Simulation summary

* CoLiP (P4/nmm, tetragonal): r2SCAN (remark: the magnetic order is undecided) magnetic moment 0.14 μB/atom